r2SCAN run on Sc3Ti2N4 (scandium titanium nitride) (C2/m, #12) finished: magnetization M = 0.00 Bohr magnetons per atom